With DFT-r2SCAN, we obtain for a Zn atom (bonded to 4 O; 3.91 Å from the defect) at an O vacancy holding two H (charge 0; as two H on metals; the missing O was bonded to 1 Ga and 3 Zn; nearest metals Zn at 1.7 Å, Zn at 1.9 Å, Zn at 2.5 Å, Ga at 3.1 Å and In at 3.4 Å) in am-InGaZnO4 (remark: such values missed their lab check; a learned potential made the glass) a C_Q (e²qQ/h) of ⁶⁷Zn of -12.5 MHz and an asymmetry ηQ of the quadrupole coupling tensor of 0.85.